Q: What does HSE06 hybrid DFT give for an O vacancy with added F near the interface of amorphous HfO2 on amorphous InGa3Zn2O8 (6.3 Å into the amorphous InGa3Zn2O8 from interface 1) (remark: one site in one model; a nearby site is lower; a lower state of another sort isn't counted; a lower structure may be missing; includes a wider rearrangement of the stack; not checked against measurements)?
A: The passivation reaction energy (negative if exothermic) exchanging atoms with F2 molecules (Fermi level at mid-gap of amorphous InGa3Zn2O8) is -4.38 eV and the passivation reaction energy (negative if exothermic) from HF, releasing 1/2 H2 (Fermi level at mid-gap of amorphous InGa3Zn2O8) is -1.48 eV.